Compound & Symmetry & Case & Method & Remark & Top optical phonon [cm⁻¹] \\
\hline
V$_2$B$_3$ (vanadium boride) & Cmcm & +2% uniaxial deformation along [100] & DFT-r2SCAN & without LO-TO splitting & 938 \\
BaCu$_2$Te$_2$ (barium copper telluride) & P$\bar{3}$m1 & using the SrCu$_2$Te$_2$ cell parameters & DFT-PBEsol & without LO-TO splitting & 176 \\
Al3VO4Cl4 & Fmm2 & on the lattice of Sc3VO4Cl4 & rVV10 & without LO-TO splitting & 574 \\
V-Ni-Ga compound V$_4$NiGa & Cmmm & - & MACE-MPA-0 (machine-learned potential) & without LO-TO splitting & 234 \\
Co-Ni-Fe compound CoNiFe & Imm2 & - & DFT-r2SCAN & without LO-TO splitting & 273 \\
GaAl2BAs4 & R3m & - & PET-OMat-S (machine-learned potential) & without LO-TO splitting & 609 \\
PbSnS3 & C2/m & - & HSEsol & without LO-TO splitting & 361 \\
Nb2CuCS2 & P3m1 & at 2.5 GPa & DFT-PBEsol & without LO-TO splitting & 654 \\
ScNiSn & P63mc & - & DFT-PBEsol & without LO-TO splitting & 247 \\
Pb3Sn2S3Se2 & R3m & at 0.5 GPa & DFT-r2SCAN & without LO-TO splitting & 231 \\
AgCuCdSiTe4 & I-4 & +1% biaxial strain in the (110) plane & DFT-PBEsol & without LO-TO splitting & 339 \\
Ti$_5$MoSb$_2$ (titanium molybdenum antimonide) & P$\bar{4}$m2 & - & DFT-PBEsol & without LO-TO splitting & 300 \\
InGa$_2$AlP$_4$ (indium gallium aluminum phosphide) & P3m1 & - & PET-MAD-S 1.6 (machine-learned potential) & without LO-TO splitting & 446 \\
Zr-Zn-Al compound Zr$_2$Zn$_3$Al & Pmm2 & - & DFT-PBEsol & without LO-TO splitting & 352 \\
CaZnAsF & P4/nmm & - & DFT-PBEsol & without LO-TO splitting & 308 \\
LaZn3In & I4mm & - & optB88-vdW & without LO-TO splitting & 235 \\